DFT results

## θ-Al₂O₃, Si–Si defect pair (Si(Al)–Si(Al)), charge +1, spin 1/2, on the Al site with 4 O at a mean 1.77 Å and the Al site with 4 O at a mean 1.77 Å, about Cs symmetry, nucleus: Al with 6 O at 1.85 to 1.99 Å, 3.28 Å from the atom with the most spin, mean of 2 alike
r²SCAN on HSE06 geometries results
remark: this charge is never the stable one; the isotropic part lacks core polarization
²⁷Al Fermi contact coupling A_iso: 31.5 MHz
b(²⁷Al) = (A∥ − A_iso)/2: 1.68 MHz

## wurtzite AlN (space group P63mc), W on Al's site, charge +1, spin 1, about C3v symmetry, nucleus: Al with 4 N at 1.86 to 1.92 Å, 2.96 Å from the atom with the most spin, mean of 3 alike
DD-PBE0 on HSE06 geometries results
remark: the isotropic part lacks core polarization
²⁷Al Fermi contact coupling A_iso: 18.0 MHz
b(²⁷Al) = (A∥ − A_iso)/2: 0.86 MHz